{"formula": "(100)-oriented C3Si2W surface", "sg": "I-4m2, no. 119", "case": "9.3-Å-thick slab", "xc": "LDA", "remark": "doubtful: it includes the strain energy of another functional's geometry", "specific surface energy [J/m^2]": 2.05}
{"formula": "(10-11)-oriented AlB2-type B2Ti surface", "case": "12.1-Å-thick slab", "xc": "LDA", "electronic DOS in a window of about ±0.2 eV centered on the Fermi energy [states/eV per atom]": 0.256}
{"formula": "CoNi4Pt2", "sg": "C2/m, no. 12", "xc": "PBEsol", "shortest interatomic distance [Å]": 2.438}
{"formula": "GaInO4Zn", "sg": "R3m, no. 160", "case": "substitutional Sc impurity at the In site (Sc_In), 1 in every 4 substituted", "xc": "DD-r2SCANH", "theoretical maximum gap around the Fermi energy [eV]": 4.048, "theoretical energy gap between occupied and unoccupied states [eV]": 4.048, "experiment": "undoped GaInO4Zn (R-3m): band gap 3.5 eV (single crystal)"}
{"formula": "Ta3B4", "sg": "Immm", "case": "Mo substituting for Ta (12-fold site), 1 in 15", "xc": "HSE06", "electronic DOS in a window of about ±0.4 eV centered on the Fermi energy [states/eV per atom]": 0.239}
{"formula": "Al2Au8Mg", "sg": "P-1, no. 2", "case": "neutral vacancy on the Au sublattice (V_Au) (13-fold site), 33-atom supercell, referenced to the pure elements", "xc": "r²SCAN", "formation energy [eV]": 0.53}
{"formula": "HgSnBi2", "sg": "Fm-3m", "case": "(110) surface, 8.1 Å film", "xc": "r²SCAN", "remark": "doubtful", "electronic DOS in a window of about ±0.2 eV centered on the Fermi energy [states/eV per atom]": 0.557}
{"formula": "Al2CaTe4", "sg": "P4/nbm, no. 125", "xc": "PBEsol", "bulk modulus B [GPa]": 31}
{"formula": "B8CrW5", "sg": "C2, no. 5", "xc": "MACE-MPA-0 (machine-learned potential)", "GH [GPa]": 184.9, "polycrystalline Young's modulus (Hill) [GPa]": 470.5, "frequency of the highest optical mode at Γ in the computed cell [cm^-1]": 755.3, "energy of mixing ΔE_mix (reference states: Cr3B4 and W3B4, both in space group Immm) [meV atom⁻¹]": 8.433, "ν_VRH": 0.272, "longitudinal wave speed cL in a polycrystal [km/s]": 6.656}
{"formula": "(110)-oriented ordered Mg0.5Cd0.5Te surface", "sg": "Pmn2_1, no. 31", "case": "11.9-Å-thick slab", "xc": "HSE06", "E_vac − E_CBM [eV]": 3.46}
{"formula": "MoNb7", "sg": "P4/mmm, no. 123", "case": "neutral Mo on the Nb site (Mo_Nb) (site 2 of 4), cell size N_atoms = 32", "xc": "r²SCAN", "electronic DOS in a window of about ±0.4 eV centered on the Fermi energy [states/eV per atom]": 1.195}
{"formula": "Br4CuGa", "sg": "I-4, no. 82", "case": "substitutional Sn impurity at the Ga site (Sn_Ga), 20% Sn substitution", "xc": "HSE06", "theoretical maximum gap around the Fermi energy [eV]": 1.694, "theoretical energy gap between occupied and unoccupied states [eV]": 0.869, "M_tot per cell [μB]": 1, "maximum site-projected spin moment [μB]": 0.198}
{"formula": "CuFe2S3", "sg": "Pnma", "case": "(010) surface, 9.6 Å film", "xc": "r²SCAN", "electronic DOS in a window of about ±0.2 eV centered on the Fermi energy [states/eV per atom]": 0.412}
{"formula": "BaMnO8S2", "sg": "R-3, no. 148", "case": "neutral Mn interstitial (Mn_i), cell size N_atoms = 36", "xc": "HSE06", "largest displacement magnitude among host-lattice atoms [Å]": 1.235}
{"formula": "Zr2Ni4AlSb", "sg": "C2/m", "xc": "HSE06", "electronic DOS in a window of about ±0.4 eV centered on the Fermi energy [states/eV per atom]": 0.395}
{"formula": "Ca6CoMn2NiO12", "sg": "R32, no. 155", "xc": "PBEsol", "remark": "not the ground state", "theoretical band-gap energy [eV]": 0.00}